a free-standing (111) film of 6 cation layers cut from monoclinic (P21/c) HfO2 (bare, doped with 1 Ti for Hf per 49 Å² cell, dopants in the second cation layer) was studied in one-shot HSE06 on r²SCAN+rVV10 orbitals and geometries (remark: the same calculation in r2SCAN+rVV10 missed its lab check), where its Ti segregation energy relative to the film centre (negative if favourable) equals -0.146 eV per Ti.